First-principles data

gas-phase reaction NiCl2(cod) → NiCl2 + cod, cod: 1,5-cyclooctadiene by CCSD(T)//PBE0-D3(BJ) (remark: not checked against measurements; a ground state's spin is unsure; the program warned about an electronic state) => bond dissociation enthalpy at 298 K 134.1 kJ/mol
gas-phase reaction InMe2(O2CH) → InMe2 + O2CH by CCSD(T)//PBE0-D3(BJ) (remark: not checked against measurements; a large T1 diagnostic; the program warned about an electronic state) => bond dissociation enthalpy at 298 K 462.0 kJ/mol
gas-phase reaction SiMe3(O2CH) → SiMe3 + O2CH by CCSD(T)//PBE0-D3(BJ) (remark: not checked against measurements; a large T1 diagnostic; the program warned about an electronic state) => bond dissociation enthalpy at 298 K 526.5 kJ/mol